Calculated properties

B3LYP gives CsPbI3 in Cmcm (+1.6% biaxial strain in the (001) plane) a calculated band gap of 3.46 eV.
HSE06 gives La4PdO7 in C2/m (-0.5% uniaxial strain along [001]) a calculated band gap of 2.22 eV.
PBEsol0 gives Ca2ScTaO6 in P4/mmm a calculated band gap of 3.91 eV.
HSE06+D3 gives C2H6N10O2 in P-1 ((001) plane strained biaxially by +2%, remaining dimensions unchanged) a calculated band gap of 4.72 eV.
HSE06 gives WMo2TaO8 in P2/m (+3.38% shear, axes [100] and [001]) a calculated band gap of 0.00 eV.
OFR2 predicts that AgZnSbO4 in I-4 has a calculated band gap of 0.15 eV.
HSE06 gives Cs2SiS3 in C2/m a calculated band gap of 4.07 eV.
LDA gives MgHg4S2Se3 in R3m a calculated band gap of 0.00 eV.
LAK gives SbSe in Imm2 a calculated band gap of 0.00 eV.
r2SCAN+rVV10 gives tin ditelluride in P63/mmc a calculated band gap of 0.00 eV.
HISS gives C14H26NiO6 in P-1 a calculated band gap of 4.64 eV.
mBJ predicts that Cd3Mg3S2Se4 in P3m1 has a calculated band gap of 2.51 eV.
When CuTlTe2 (phase not stated) is measured, the band gap is 0.9 eV. HSE06 gives chalcopyrite CuTlTe2 a calculated band gap of 0.00 eV.
rMGGAC gives MgHg3S2Se2 in R3m a calculated band gap of 0.72 eV.
PBEsol+DMFT gives V2SnPt2S10 in Cm a calculated band gap of 0.00 eV.
As measured, unstrained ZnSnSb2 (chalcopyrite, I-42d) has a band gap of 0.4 eV. HISS predicts that chalcopyrite-type zinc tin antimonide (under uniaxial strain of +2.4% in the [110] direction) has a calculated band gap of 0.75 eV.